Computed values

B4HfNb2 (space group Immm) by PET-OMAD-S (machine-learned potential) => Voigt–Reuss–Hill shear modulus 182.2 GPa, aggregate Young's modulus Y (VRH) 433.8 GPa, Voigt-Reuss-Hill Poisson ratio ν_VRH 0.190, polycrystalline P-wave velocity 7.220 km s⁻¹, transverse wave speed cT in a polycrystalline solid 4.465 km s⁻¹, θD from the mean sound velocity 667.9 K
TiNb5Al2C4 (space group P-3m1), neutral Nb-on-Ti antisite, 48-atom cell by r²SCAN => avg. 1NN radial relaxation around the defect (+ outward, − inward) 0.023 angstrom, largest displacement magnitude among host-lattice atoms 0.024 angstrom
Au3Pt (1 0 0) surface (space group I4/mmm), 4.1-Å-thick slab by PBEsol => surface energy per unit area 1.48 J/m2
Au3GeSc4 (10-10) surface (space group R-3m), 5.5-Å-thick slab by r²SCAN+SOC (remark: doubtful: it includes the strain energy of another functional's geometry) => surface energy per unit area 1.22 J/m2
BiGa4In, film with its surfaces parallel to the (11-20) planes, around 7 angstroms thick, outermost gallium swapped out for zinc by PBEsol => ⟨dNN⟩ 2.808 angstrom, distance between the outermost atomic planes 5.151 angstrom, nearest-neighbour separation between a substitutional atom and the host film 2.695 angstrom
AuCu2SbS4 (space group I-42m), Cd substituting for Au, 1 in 4 by MS-PBEl (remark: doubtful: it includes the strain energy of another functional's geometry) => substitutional energy -1.26 eV
ordered CoPTe0.625Se0.375 (space group P1) by r²SCAN+rVV10 => mean atomic volume 15.9 Å³/atom
RaCd2P2 (space group P-3m1) by DD-PBE0 => calculated widest band gap in the vicinity of the Fermi level 0.998 eV, calculated E_LUMO − E_HOMO 0.998 eV
ordered SrZn2Ge0.5Si1.5 (space group P-4m2), neutral interstitial O atom, 30-atom host supercell by r²SCAN => largest displacement magnitude among host-lattice atoms 0.455 angstrom
Al3C3Hf4Ti2 (space group C2/c) by PET-OMAD-S (machine-learned potential) => ΔHf -0.73 eV/atom
La3YPt8 (space group Cm), Ag substituting for Pt (site 1 of 4), 1 in 24 by LDA (remark: doubtful: it includes the strain energy of another functional's geometry) => substitutional energy 1.44 eV
palmierite-type Ba3Nb2O8, substitutional Lu impurity at the Ba site (6-fold site), site fraction 1/12 by r²SCAN => unit-cell parameter a 6.056 angstrom, lattice constant c 20.97 angstrom, mean distance between the dopant and its 6 nearest neighbours 2.290 angstrom, ΔV/V (per-atom volumes) -1.997 %